Computed values

With revPBE, we obtain for Sr_{Cs} in rhombohedral CsCdF3 (cesium cadmium fluoride) (R-3m, #166) ((111) biaxial strain ε∥ = +3% (ordered-cell indexing), 1 of 8 sublattice sites) a theoretical widest gap in the density of states around EF of 3.137 eV and a theoretical energy gap between occupied and unoccupied states of 0.000 eV.